DFT results

PbEuSe2 (P4/mmm) | DFT (r2SCAN) | bulk modulus B 50 GPa
Cs2NiSnF6 (Fm-3m, #225) | r2SCAN+U | theoretical min. direct gap 3.76 eV